Simulation summary

W$_2$Ru$_5$Cu in Amm2, No. 38 was studied in MACE-MPA-0 (machine-learned potential), where its lowest Γ-point phonon frequency excluding acoustic modes (imaginary reported as negative) equals 77.84 cm^-1. Hg$_6$S$_2$SeTe$_3$ in Pmmm, No. 47 was studied in PET-OMAD-S (machine-learned potential), where its lowest Γ-point phonon frequency excluding acoustic modes (imaginary reported as negative) equals -79.14 cm^-1. Within PET-OMat-S (machine-learned potential), Sc5Ga3N8 in P2/m is found to have a lowest Γ-point phonon frequency excluding acoustic modes (imaginary reported as negative) of 101.6 cm^-1. Ca6Sc2O in Fm-3m was studied in SevenNet-l3i5 (machine-learned potential), where its lowest Γ-point phonon frequency excluding acoustic modes (imaginary reported as negative) equals 74.68 cm^-1. Within LDA, NbTa2Fe3 in P4/mmm is found to have a lowest Γ-point phonon frequency excluding acoustic modes (imaginary reported as negative) of 73.53 cm^-1. Within Stillinger-Weber (force field), HgZn2S2Se in R3m is found to have a lowest Γ-point phonon frequency excluding acoustic modes (imaginary reported as negative) of 58.98 cm^-1. Within MACE-MPA-0 (machine-learned potential), Re3Fe3Ga2 in Pmmm is found to have a lowest Γ-point phonon frequency excluding acoustic modes (imaginary reported as negative) of 27.21 cm^-1. Within PET-OMat-S (machine-learned potential), Ti$_2$MnIr$_2$PdGa$_2$ in P$\bar{4}$m2, No. 115 is found to have a lowest Γ-point phonon frequency excluding acoustic modes (imaginary reported as negative) of 106.0 cm^-1.